DFT results

| formula | space group | case | theory | remark | result |
|---|---|---|---|---|---|
| KCuCl₂ (potassium copper chloride) | No. 166 | (0001) plane strained biaxially by +2% | B1WC | - | computed bandgap energy 4.79 eV |
| S₂Se₂WZr | No. 156 | (0001) plane strained biaxially by -0.8% | GFN1-xTB (tight binding) | doubtful: it relaxed to a cell whose proportions differ from the given one's by over 8% | lowest optical-branch frequency at the BZ center (negative for an imaginary mode) 20.33 cm^-1 |